- (2×1)-reconstructed Si(100) surface with each dimer atom capped by a single H, etch step (*Si)2(*SiH)SnH + H(g) → (*Si)(*SiH)SnH2 + *Si• (H• breaking the Sn-Si back bond, from the Sn side; Sn in place of the reacting Si atom), 1.18 nm² cell: r²SCAN+rVV10 vibrational zero-point correction to the product energy with respect to the infinitely separated reactants 0.16 eV